Computed values

* Hf₂GeN in P6₃/mmc, (101̄1) surface plane: r2SCAN electron work function 3.7 eV